Computed values

* YFeC [Imma]: r2SCAN density 5.47 g/cm^3, cohesive energy per atom 5.65 eV atom⁻¹, density of states at the Fermi energy 0.189 per eV per atom
* WAs₂ [C2/m, No. 12]: r2SCAN+rVV10 density 10.96 g/cm^3, cohesive energy per atom 4.93 eV atom⁻¹, density of states at the Fermi energy 0.338 per eV per atom